According to PET-OMat-S (machine-learned potential), a sheet of ZrSnS2Se2 (ε_xx = +2%, other strain components zero, x ∥ shortest lattice vector) has an E_strain of 3.064 meV per atom and a 2D uniaxial stress σ (positive in tension) of 1.161 N/m.
At the CHGNet 0.3.0 (machine-learned potential) level, lacunar spinel V4GaS8 (F-43m) (+2.4% axial strain in the [001] direction) shows an E_strain of 1.147 meV per atom and an axial stress under uniaxial loading (tensile positive) of 0.928 GPa.
According to PET-OMat-S (machine-learned potential), MnFeGaAs (P2_1) (biaxially strained by +2.25% in the (010) plane, cell otherwise fixed) has an E_strain of 10.54 meV per atom and an average in-plane stress (tensile positive) of 5.575 GPa.
According to DFT (PBE), PbSn4Se5 (I4/mmm) (+2.4% axial strain in the [100] direction) has an E_strain of 2.533 meV per atom and an axial stress under uniaxial loading (tensile positive) of 1.157 GPa.
At the DFT (PBEsol) level, Si3Ge3N8 (Cc) (+3.6% shear strain between [001] and [010]) shows an E_strain of 4.892 meV per atom and a shear component of the stress tensor of 3.815 GPa.
At the DFT (PBE) level, Na2ZnGe (Cmcm) (+3.6% [010]/[100] shear strain) shows an E_strain of 1.001 meV per atom and a shear component of the stress tensor of 0.346 GPa.
According to Stillinger-Weber (force field), Cd4Se3S (P-43m) (-0.5% biaxial strain in the (001) plane) has an E_strain of 0.422 meV per atom and an average in-plane stress (tensile positive) of -0.500 GPa.
At the DFT-LDA level, ordered Ge0.5Si0.5O2 (C2) ((001) biaxial strain, ε = -3%) shows an E_strain of 6.172 meV per atom and an average in-plane stress (tensile positive) of -2.448 GPa.